First-principles data

Crystal & Case & Theory & Remark & Shortest bond length O-La [Å] & Longest bond length O-La [Å] & Bond length O-Al (to the adsorbate) [Å] \\
\hline
La$_{2}$O$_{3}$(0001) (hexagonal, hydroxylated, 10.0 OH/nm²) & surface O atom (bonded to 3 La, and to Al of the adsorbate; 0.3 Å below the adsorbate-free surface's top heavy atom; one of 2 alike) beside the adsorbed product of the step O-H* + O-AlMe(OiPr)* → (O)2Al(OiPr)* + CH4 (earlier: AlMe2(OiPr) monomer binds at O-H and loses Me as CH4), adsorbate coverage of 0.83 per nm² & r²SCAN+rVV10 & one of several forms of this termination; the surface is metastable, as it has a lower form; the product may have lower forms & 2.33 & 2.95 & 1.75 \\